{"compound": "Pt5Ta4Ge5", "space_group": "I-4", "system": "temperature: 900, doping: 20", "method": "r2SCAN", "complexity factor with 10²⁰ electrons per cm³ at 900 K": 1.0, "ratio of the best axis's peak power factor with electrons at 900 K to the worst axis's at that doping": 3.7, "complexity factor with 10²⁰ holes per cm³ at 900 K": 0.5, "ratio of the best axis's peak power factor with holes at 900 K to the worst axis's at that doping": 2.6}